Computed values

Crystal; Symmetry; Case; Theory; Remark; γ_surf [J/m²]
(100)-oriented Y5PtSe4 surface; I4/mmm; 4.0 Å thick film; HSE; doubtful: it includes the strain energy of another functional's geometry; 1.0
(10-11)-oriented Ta6Ru7 surface; R-3m; 4.4 Å thick film; GGA-PBEsol; -; 3.0
(110)-oriented AgInSn surface; F-43m; 11.7 Å thick film; DFT-LDA; doubtful: it includes the strain energy of another functional's geometry; 0.7
(001)-oriented Ca3InGa surface; Cmcm; 10.5 Å thick film; MACE-MPA-0 (machine-learned potential); -; 0.6
(001)-oriented Ca2SiO4 surface; C2/c; 5.9 Å thick film; GGA-PBEsol; -; 0.7
TaAu5; C2/m; (100) surface, 6.0 Å film; HISS; doubtful: it includes the strain energy of another functional's geometry; 1.0
(010)-oriented Sc6As2S surface; C2/m; 3.7 Å thick film; r²SCAN; -; 1.3
PtAuCuIn; I-4m2; (100) surface, 8.0 Å film; r²SCAN; -; 1.3
(110)-oriented TiNb surface; I4/mmm; 14.7 Å thick film; HSE; doubtful: it includes the strain energy of another functional's geometry; 2.0
PtNi6; R-3m; (11-20) surface, 6.4 Å film; EAM (force field); -; 2.2
(0001)-oriented Fe2Co2Ge surface; R-3m; 8.2 Å thick film; r²SCAN; -; 2.4
(001)-oriented Nb3MoRu surface; Cmcm; 9.0 Å thick film; r²SCAN+SOC; -; 2.7
(001)-oriented TaNb5Mo6 surface; Immm; 13.5 Å thick film; vdW-DF3-opt1; doubtful: it includes the strain energy of another functional's geometry; 2.9
Sb4Se3Te3; Immm; (100) surface, 8.5 Å film; HSE; doubtful: it includes the strain energy of another functional's geometry; 0.2
Al5P4Sb; I-4; (100) surface, 4.4 Å film; rev-vdW-DF2; doubtful: it includes the strain energy of another functional's geometry; 1.2
(11-20)-oriented KZnP surface; P6_3/mmc; 6.1 Å thick film; r²SCAN; -; 0.6
(110)-oriented HgGeSb2 surface; I-42d; 6.7 Å thick film; GAM; -; 0.3
(110)-oriented Ir3Rh5 surface; P4/mmm; 3.8 Å thick film; GGA-PBEsol; -; 3.0
MgZr2In; I4/mmm; (100) surface, 10.9 Å film; r²SCAN-L; doubtful: it includes the strain energy of another functional's geometry; 1.4
(100)-oriented PtPd6Ag2 surface; C2/m; 16.6 Å thick film; PET-MAD-S 1.6 (machine-learned potential); -; 1.6
Co2P2O7; P21/c; (010) surface, 14.5 Å film; MS-PBEl; "not the ground state; doubtful: it includes the strain energy of another functional's geometry"; 0.4
(11-20)-oriented Ta2WMoC4 surface; P3m1; 5.9 Å thick film; SG4; doubtful: it includes the strain energy of another functional's geometry; 3.5
(100)-oriented Zr2AgAl surface; I4/mmm; 8.6 Å thick film; r²SCAN; -; 1.6
Li4CuNBr2; Immm; (100) surface, 9.1 Å film; GGA-PBEsol; -; 0.8